Computed values

compound  symmetry  case  functional  remark  result  measured
elemental silicon  -  substitutional gallium dopant complexed with interstitial iron, charge 0, spin 3/2, about C3v symmetry, nucleus: Si with 4 Si at 2.35 to 2.36 Å, 4.58 Å from the atom with the most spin, mean of 3 alike  PBEsol on HSE06 geometries  the isotropic part lacks core polarization  isotropic ²⁹Si hyperfine coupling a -1.73 MHz; axial ²⁹Si hyperfine coupling b (A∥ = a + 2b) -0.48 MHz  -
Ag_Pt in free-standing monolayer 1T-PtS2  -  -  rev-vdW-DF2  not checked against measurements  formation energy when neutral (from fcc Ag and fcc Pt) 2.57 eV  -
tantalum diboride  P6/mmm  interstitial aluminum (Al_{i}) diffusion  HSE06 on r2SCAN geometries  not checked against measurements; a hybrid on so coarse a k-mesh is unreliable in a metal  migration barrier (within the (001) plane) 3.28 eV  -
oxygen-deficient wurtzite Zn0.67Mg0.33O (6.25% of O sites vacant, no charge compensation)  -  fully relaxed Zn32Mg16O45 supercell, one special quasi-random structure  r2SCAN+rVV10  not checked against measurements  lattice constant a 3.209 Å; lattice constant c 5.093 Å  -
SiMe3(NMe2) adsorbed on α-cristobalite SiO2(101) with 4.9 F per nm²  -  0.61 intact molecules per nm²  r2SCAN+rVV10  not checked against measurements  adsorption energy (negative if bound) -0.58 eV  -
bare Ru(0001) surface  -  reaction Ta(NtBu)(NMe2)3 → Ta(NtBu)(NMe2)2* + NMe2* (Ta(NtBu)(NMe2)3 = (tert-butylimido)tris(dimethylamido)tantalum) at a full inhibitor layer of aniline (bound by aniline → C6H6N* + ½ H2; 1.9 per nm²), simulation cell cross-section 1.57 nm²  rev-vdW-DF2//r2SCAN+rVV10  not checked against measurements; from a constrained structure, not a true saddle  transition-state energy (relative to the separated reactants) 0.53 eV; activation barrier (from the adsorbed state) 1.47 eV; shift of the transition-state energy by the inhibitor (inhibited less uninhibited surface, each at its best site) 3.44 eV  -
Al(111)/w-Al0.67Sc0.33N(0001)/Al(111) capacitor in short circuit  -  8 cation planes thick, ordered alloy with zigzag chains of the rarer cation, fcc Al strained to fit the film, abrupt single-domain model, with 2/3 N added for each outermost cation at its top interface, polarized away from the top interface  r2SCAN+rVV10  not checked against measurements; an electrode reconstructed  out-of-plane zero-field polarization of the structure in the film's middle (counted from the layered hexagonal structure) 106.5 μC/cm²; electric displacement field in the film's middle 106.8 μC/cm²; out-of-plane strain in the film's middle (relative to the bulk at the same in-plane lattice) 0.1 %  -
two-atom system of uncharged Ru and Cs in free space  -  lowest electronic state found, relative to the separated-atom limit  scalar-relativistic Hartree-Fock  not checked against measurements  interaction energy (2.4 Å apart) 1.995 eV  -
amorphous HfO2 with 6.7×10¹⁴ OH/cm²  -  reaction Hf(NEtMe)4 → HfC12H32N4(H)* (in which the surface's O-H bond parts, with what it took from the surface in brackets; Hf(NEtMe)4 = tetrakis(ethylmethylamido)hafnium) at a full inhibitor layer of acetylacetone (enol) (bound by Hacac + OH* → C5H7O2* + H2O; 3.3 per nm²), less one molecule per cell,, 10 Pa gas pressure, 1.19 nm² cell  transition-state theory on ωB97M-V//r2SCAN+rVV10  not checked against measurements; crowded by its periodic images; one patch of a glass that a learned potential made; with estimated vibrations  log10 of the rate constant of the reaction from the adsorbed state in s⁻¹ (250 °C) -0.9  -
gas-phase dissociation Sr(O2CH)⁺ → Sr + O2CH⁺ (rearranged)  -  -  ωB97M-V//ωB97X-D3(BJ)  not checked against measurements  dissociation energy at 0 K 7.06 eV  -
amorphous 3:1:1 indium-gallium-zinc oxide  -  In atom (bonded to 5 O; 2.56 Å from the defect) at interstitial H (charge -1; as H on metal; nearest metals Zn at 1.6 Å, Zn at 1.7 Å, In at 2.6 Å, In at 2.7 Å and In at 3.5 Å)  DFT-r2SCAN  such values missed their lab check, which had only other elements; a learned potential made the glass; usually not the lowest form at this charge; includes a lasting rearrangement of the glass  quadrupole coupling C_Q of ¹¹⁵In -316 MHz; field-gradient asymmetry η 0.22  -
elemental rhodium  Fm-3m  neutral rhodium vacancy  RPBE on rescaled r2SCAN geometries  not checked against measurements  formation energy 1.7 eV  Rh (Fm-3m): vacancy formation energy = 1.71 eV
two-atom system of uncharged Ni and Ag in free space  -  lowest electronic state found, relative to the separated-atom limit  scalar-relativistic CCSD(T)  not checked against measurements  interaction energy (0.9 Å apart) 217.1 eV; interaction energy (1 Å apart) 137.5 eV; interaction energy (1.1 Å apart) 87.58 eV; interaction energy (1.2 Å apart) 55.74 eV; interaction energy (1.4 Å apart) 22.04 eV; interaction energy (1.5 Å apart) 13.43 eV  -
two-atom system of uncharged Zr and Os in free space  -  lowest electronic state found, relative to the separated-atom limit  scalar-relativistic MP2  not checked against measurements; lacks spin-orbit coupling, which matters here; far from CCSD(T), as second order isn't enough  interaction energy (1.6 Å apart) -0.163 eV; interaction energy (1.8 Å apart) -7.697 eV; interaction energy (2 Å apart) -9.322 eV  -
cyclo[C(CH2)CHCHCHCH]* → cyclo[C(CH2)CCHCHCH]* + H* on the Sc/Si-terminated ScSi(010) surface (axes c < a < b)  -  -  rev-vdW-DF2  this method missed its lab check  activation barrier from the adsorbed reactant 1.55 eV; energy of the transition state relative to the gas-phase reactant -1.57 eV  -
amorphous InGaZnO4 (cooled at 270 K/ps)  -  Zn atom (bonded to 4 O at 1.94 to 2.08 Å), defect-free, quenched sample 3  LAK on r2SCAN geometries  such values missed their lab check; a learned potential made the glass  quadrupole coupling C_Q of ⁶⁷Zn 16.0 MHz  -
ligand redistribution InF3(g) + AlI3(g) → InF2I(g) + AlFI2(g)  -  -  PW6B95-D3(BJ)//ωB97X-D3(BJ)  not checked against measurements  reaction enthalpy at 298 K -129.0 kJ/mol  -
amorphous In-Ga-Zn oxide (In:Ga:Zn = 2:1:2)  -  H atom (neighbours Zn at 1.59 Å (which has 3 O), In at 2.18 Å (5 O); nearest O at 2.54 and 2.83 Å) at an O vacancy holding two H (charge 0; as two H on metals; the missing O was bonded to 2 In, 1 Ga and 1 Zn; nearest metals Zn at 1.9 Å, In at 2.2 Å, Ga at 2.3 Å, In at 2.6 Å and Zn at 3.1 Å)  HSE06 on r2SCAN geometries  such values missed their lab check, which had only other elements; a learned potential made the glass; includes a lasting rearrangement of the glass  quadrupole coupling C_Q of ²H 0.071 MHz; field-gradient asymmetry η 0.04  -
SiHN(CH3)2* fragmentation step giving N(CH3)2* + SiH* on an Mo(321) slab  -  -  harmonic transition-state theory on RPBE//rev-vdW-DF2  further bonds break past the saddle  log10 of the forward rate constant in s⁻¹ (200 °C) 10.8; log10 of the forward rate constant in s⁻¹ (300 °C) 11.2; log10 of the forward rate constant in s⁻¹ (400 °C) 11.5; log10 of the backward rate constant in s⁻¹ (300 °C, per site at unit coverages) 3.4  -
elementary step CH2CH* → CH2C* + H* on the Si-terminated (011) surface of MnP-type RhSi (axes b < a < c)  -  -  rev-vdW-DF2  this method missed its lab check  activation barrier from the adsorbed reactant 1.25 eV  -
P substituting for Si at the coincidence interface of C54 TiSi2(001) with Ru(0001)  -  interfacial solute concentration 1 atom per 0.79 nm², surface meshes matched 1:3, azimuthal rotation 29.9°, epitaxial strains in Ru of 2% and 1.4%, Miller indices for a < b < c  DFT-PBEsol  not checked against measurements; an idealized interface, with no sites tried inside the Ru  segregation energy from a substitutional site in bulk TiSi2 (negative if bound) (most stable site) -0.04 eV  -
clean GaP(001)-2×4 with mixed dimers  -  reaction GaCl(g) → GaCl* (adsorption of a growth species), slab area 2.36 nm² per cell  RPBE//r2SCAN+rVV10  not checked against measurements; a bond of the slab itself opens  adsorption energy (negative if bound) -0.52 eV  -
CHCHCHC(ads) → CCHCHC(ads) + H(ads) on the Ni(111) surface  -  -  harmonic transition-state theory on optB88-vdW//rev-vdW-DF2  the same calculation in rev-vdW-DF2 missed its lab check on barriers  log10 of the forward rate constant in s⁻¹ (200 °C) 8.3; log10 of the forward rate constant in s⁻¹ (300 °C) 9.2; log10 of the forward rate constant in s⁻¹ (400 °C) 9.9; log10 of the backward rate constant in s⁻¹ (300 °C, per site at unit coverages) 8.1  -
amorphous 2:3:1 indium-gallium-zinc oxide  -  In atom (bonded to 6 O; 3.75 Å from the defect) at interstitial H (charge -1; as H on metal; nearest metals In at 1.8 Å, Ga at 1.8 Å, Zn at 2.8 Å, Ga at 3.0 Å and In at 3.1 Å)  LAK on r2SCAN geometries  such values missed their lab check, which had only other elements; a learned potential made the glass; usually not the lowest form at this charge  quadrupole coupling C_Q of ¹¹⁵In -227 MHz  -
hydroxylated m-ZrO2(-111) with 4.5 bridging OH/nm²  -  reaction RuCp2 → Ru(C5H5)* + C5H5* (RuCp2 = bis(cyclopentadienyl)ruthenium), 10 Pa gas pressure, 1.33 nm² cell  transition-state theory on HSE06-D3(BJ)//r2SCAN+rVV10  r2SCAN+rVV10 missed its lab check on sticking probabilities; the product can fall back, so it assumes a further step that takes 1 s; the saddle may be that of another motion; with estimated vibrations  log10 of the net rate per site in s⁻¹, ignoring competing reactions (150 °C) -15.3; log10 of the net rate per site in s⁻¹, ignoring competing reactions (250 °C) -14.7; log10 of the net rate per site in s⁻¹, ignoring competing reactions (350 °C) -14.3; log10 of the net rate per site in s⁻¹, ignoring competing reactions (450 °C) -14.1  -
aqueous conversion of [VCl(H2O)5]²⁺ (octahedral, triplet) to [VCl(H2O)6]²⁺ (capped trigonal prismatic, triplet)  -  balanced with H2O(l)  LC-ωPBE-D3(BJ)/SMD//B3LYP-D4 with no outer waters  not checked against measurements  standard Gibbs energy change at 25 °C 48.2 kJ/mol  -
amorphous In-Ga-Zn oxide (In:Ga:Zn = 3:2:1)  -  14 O atoms (those within 4 Å of the defect) at an O vacancy holding one H (charge +1; as H on metal; the missing O was bonded to 2 In and 2 Ga; nearest metals Ga at 2.1 Å, In at 2.2 Å, In at 2.2 Å, Ga at 2.4 Å and In at 3.5 Å)  DFT-r2SCAN  not checked against measurements; a learned potential made the glass; without the cell's charged background, about 0.2 eV higher per unit of positive charge  mean initial-state O 1s binding-energy shift (relative to the same atoms without the defect) 0.17 eV  -
gas-phase reaction Rh(acac)3 + HF → RhF(acac)2 + Hacac  -  acac: acetylacetonato  PBE0-D3(BJ)  not checked against measurements; the saddle lies below the separated products; the barrier from the reactants' complex may be much higher  activation enthalpy at 298 K (one step, from separated reactants) 96.7 kJ/mol; activation entropy at 298 K and 1 bar (one step, from separated reactants) -127 J/(mol K)  -
gallium(III) antimonide  -  zinc replacing gallium, charge state -1, free-carrier scattering neglected, defect concentration 1 × 10²⁰ cm⁻³  PBEsol (partly with r2SCAN force constants) + T-matrix and Boltzmann transport  the same calculation in r2SCAN missed its lab check on dopants that give free carriers; the defect's scattering is probably a little low; the host's gap nearly or wholly closes in this functional  lattice thermal conductivity at 200 K 43.3 W/(m K); lattice thermal conductivity at 400 K 19.3 W/(m K); lattice thermal conductivity at 600 K 11.5 W/(m K)  -
non-crystalline In-Zn oxide of metal composition In:Zn = 1:3  -  O atom (bonded to 2 In and 2 Zn; 3.90 Å from the defect) (the lower in shift of 2 such) at an O vacancy holding one H (charge -1; as H on metal; the missing O was bonded to 1 In and 3 Zn; nearest metals In at 1.4 Å, Zn at 1.8 Å, Zn at 2.1 Å, Zn at 2.7 Å and Zn at 3.3 Å)  DFT-r2SCAN  not checked against measurements; a learned potential made the glass; it may ionize in a larger cell; metals trap two of the electrons, and in HSE06 such forms are almost never as stable as charge +1; without the cell's charged background, about 0.2 eV higher per unit of positive charge; with the core hole its sign may differ  initial-state O 1s binding-energy shift (relative to its element's mean in the defect-free film) -0.04 eV; initial-state O 1s binding-energy shift (relative to the same atom without the defect) 0.08 eV  -
NH3* + Cl* → NH2* + HCl* on Al-terminated Al3Ta(110)  -  -  optB88-vdW//rev-vdW-DF2  the same calculation in rev-vdW-DF2 missed its lab check; a lower minimum lies just before the saddle  activation barrier from the separately adsorbed reactants 1.35 eV  -
two-atom system of uncharged He and Si in free space  -  energies in the center-of-mass system, classical scattering by the repulsive branch of the lowest state identified  scalar-relativistic ωB97M-V  not checked against measurements  momentum-transfer cross section (at 100 eV) 1.11 Å²; momentum-transfer cross section (at 300 eV) 0.485 Å²; momentum-transfer cross section (at 1000 eV) 0.144 Å²; momentum-transfer cross section (at 3000 eV) 0.0414 Å²  -